## (110)-oriented Zr₂AuAg surface in P4mm, No. 99, t_film = 4.9 Å
optB88-vdW results
E_vac − EF: 4.37 eV

## (010)-oriented Pt₃Cu₂In surface in Cmmm, No. 65, t_film = 18.1 Å
HSE results
E_vac − EF: 4.72 eV

## CaMg5Sn6 in C2/m, (010) surface, 7.2 Å film
rev-vdW-DF2 results
E_vac − EF: 4.22 eV

## Sc₂ZrN₃, (001)-oriented film, film thickness ~10 Å, {110}-oriented with respect to the parent cubic axes, In in place of the outermost Sc
HISS results
E_vac − EF: 4.67 eV

## (100)-oriented YZn₂Ga₂ surface in I4/mmm, No. 139, t_film = 10.1 Å
r²SCAN results
E_vac − EF: 4.17 eV

## (112̄0)-oriented Mg₂Pd₄In₃ surface in P3̄m1, No. 164, t_film = 9.1 Å
r²SCAN results
E_vac − EF: 4.31 eV

## WPd4 in I4/m, (001) surface, 5.7 Å film
WC results
E_vac − EF: 4.63 eV

## (100)-oriented Th₂Pd₂In surface in P4/mbm, No. 127, t_film = 15.6 Å
BEEF-vdW results
E_vac − EF: 3.39 eV

## (100)-oriented LaAu₃As₂ surface in P1̄, No. 2, t_film = 8.4 Å
r²SCAN results
E_vac − EF: 3.66 eV

## TaNiSi in R-3m, (11-20) surface, 5.8 Å film
HSE results
E_vac − EF: 4.29 eV

## (110)-oriented Pd₂Al surface in I4/mmm, No. 139, t_film = 14.5 Å
r²SCAN results
E_vac − EF: 4.72 eV

## (010)-oriented La₃Mn₂N₅ surface in Immm, No. 71, t_film = 7.5 Å
r²SCAN results
remark: not the ground state
E_vac − EF: 2.97 eV

## (112̄0)-oriented RuPt₂Al₄ surface in R3̄m, No. 166, t_film = 10.5 Å
HSE results
E_vac − EF: 4.91 eV

## (110)-oriented Ta₅WC₆ surface in C2/m, No. 12, t_film = 8.9 Å
r²SCAN results
E_vac − EF: 3.83 eV

## (112̄0)-oriented MgZnIn surface in P6̄m2, No. 187, t_film = 13.9 Å
DFT-LDA results
E_vac − EF: 4.28 eV

## (101)-oriented PdSn₄ surface in P4/nbm, No. 125, t_film = 8.5 Å
r²SCAN results
E_vac − EF: 4.25 eV

## Ta2WMn in Fm-3m, (110) surface, 6.6 Å film
HISS results
remark: doubtful
E_vac − EF: 4.87 eV

## (110)-oriented Mg₂ScZn surface in P4mm, No. 99, t_film = 8.9 Å
vdW-DF results
E_vac − EF: 2.99 eV

## (100)-oriented CaAu₂Zn₅ surface in Immm, No. 71, t_film = 9.5 Å
vdW-DF-C09 results
E_vac − EF: 3.40 eV

## (100)-oriented TiNi₂Cu surface in Pmmn, No. 59, t_film = 6.3 Å
r2SCAN+rVV10 results
E_vac − EF: 4.70 eV

## (110)-oriented L21 NdCu₂In surface, t_film = 4.7 Å
PBEsol+SOC results
E_vac − EF: 2.81 eV

## (100)-oriented YScCr₂O₈ surface in I4̄m2, No. 119, t_film = 10.4 Å
HSE results
remark: doubtful: the run may have ended in a false, metastable or unconverged electronic or spin state
E_vac − EF: 6.16 eV

## (100)-oriented BaAgCuSb₂ surface in P4/nmm, No. 129, t_film = 4.7 Å
HSE results
E_vac − EF: 3.74 eV

## (100)-oriented Pd₇Cu₅ surface in C2/m, No. 12, t_film = 7.2 Å
vdW-DF-cx results
remark: doubtful: the cells may differ in a second way, such as a distortion that only some of them made, so their differences needn't come from the stated change
E_vac − EF: 5.09 eV

## (110)-oriented Au₃Ag₂ surface in P4/m, No. 83, t_film = 9.0 Å
HSE results
remark: doubtful
E_vac − EF: 4.47 eV

## (110)-oriented Cr₂Al₃ surface in P4₁32, No. 213, t_film = 9.1 Å
HSE results
E_vac − EF: 4.23 eV

## Ag2Zn8Ga in C2/m, (001) surface, 12.7 Å film
HISS results
E_vac − EF: 4.28 eV

## Hf2FeCu in Fm-3m, (110) surface, 8.9 Å film
HSE results
E_vac − EF: 4.09 eV

## (110)-oriented HfIrCoIn surface in F4̄3m, No. 216, t_film = 4.5 Å
HSE results
remark: doubtful
E_vac − EF: 3.90 eV

## (110)-oriented YSc₄ surface in I4/mmm, No. 139, t_film = 7.0 Å
HISS results
E_vac − EF: 2.74 eV

## (010)-oriented Sr₂GeAsSb surface in P1̄, No. 2, t_film = 14.0 Å
GGA-PBEsol results
E_vac − EF: 3.32 eV

## TaNb2Mo2Si10 in Fmmm, (001) surface, 11.4 Å film
HSE results
E_vac − EF: 3.79 eV